compound, space group, case, theory, result
hcp cobalt, P63/mmc, "Ge_{Co} center, 2.78% Ge doping", r²SCAN, DOS within ~0.4 eV of E_F 0.815 states/eV per atom; spin polarisation near the Fermi level -66.41 %; total spin magnetic moment of the cell 59.16 μB; highest spin magnetic moment among all atomic sites 1.791 μB
BaRhZn2, R3m, "(11-20) surface, 8.7 Å film", SG4, WF 2.9 eV